Within r²SCAN, a neutral Co-on-Al antisite (Co(Al)) in AlCoCu (P3m1) (27-atom supercell, referenced to the pure elements) is found to have a formation energy of -0.15 eV.